DFT results

[r²SCAN] diamond (C), complex of a substitutional Sn dopant and a substitutional O dopant, Cs-symmetric defect, net charge 0: average O–C bond length over 2 bonds to the defect O = 1.395 Å, total spin magnetic moment = 0 Bohr magnetons